[r²SCAN] Ge, diffusion of interstitial B, path: the lowest for long-range travel, charge +1 (remark: a rival form or path lies close; it may have changed its form; this method missed its lab check): migration barrier at -2% biaxial strain in the (001) plane in the most favourable orientation = 0.619 eV
[r²SCAN] C [Fd-3m], diffusion of interstitial Pd, path: the lowest for long-range travel, charge 0 (remark: a rival form or path lies close; it may have changed its form; this method missed its lab check): migration barrier at -2% biaxial strain in the (001) plane in the most favourable orientation = 4.499 eV, migration barrier at +2% biaxial strain in the (001) plane in the most favourable orientation = 4.737 eV
[r²SCAN] zinc-blende InP [F-43m], Cu migration by the interstitial mechanism, path: the lowest for long-range travel, charge +1 (remark: it may have changed its form; this method missed its lab check): migration barrier at -2% biaxial strain in the (001) plane in the most favourable orientation = 0.712 eV
[r²SCAN] diamond cubic Si [Fd-3m], Ta migration by the interstitial mechanism, path: the lowest for long-range travel, charge 0 (remark: a change of spin could lower the barrier; it may have changed its form; this method missed its lab check): migration barrier at -2% biaxial strain in the (001) plane in the most favourable orientation = 2.682 eV